DFT results

formula & space group & case & method & remark & semilocal electron affinity [eV] & semilocal ionisation energy [eV] \\
\hline
TlGaF6 & R-3 & (01-15) surface & r2SCAN+rVV10 & about 0.8 eV less on a face of like energy & 7.45 & 11.06 \\